We ran r2SCAN+rVV10 on the reaction Si-OH + H2 → Si-H + H2O of one molecule with one Si-OH bond in amorphous SiO2 with one OH group to six Si (modelled as Si36O75H6) (at one 1.6 Å bond picked for a low product, with the attacked Si bonded to 4 O, and the leaving O to 1 H and 1 Si at an angle of 118° to the bond, in the product) (remark: the glass is a bond-switching model) and found that its Si–H attack distance (target atom to the attacking atom of the molecule) is 1.46 Å.